First-principles data

| Formula | Space group | Case | Functional | Result |
|---|---|---|---|---|
| PbC12N4H10Cl2 | P-1 | hole transport | HSE06+SOC | thermopower at 900 K for a doping level of 1e+18 cm⁻³ 746 μV/K; thermopower at 900 K for a doping level of 1e+19 cm⁻³ 547 μV/K; thermopower at 900 K for a doping level of 1e+20 cm⁻³ 348 μV/K; thermopower at 900 K for a doping level of 1e+21 cm⁻³ 140 μV/K |
| Mg2HfTiN4 | P2/m | - | HSE06+SOC | thermoelectric power of the undoped crystal at 900 K with density-of-states scattering -323 μV/K |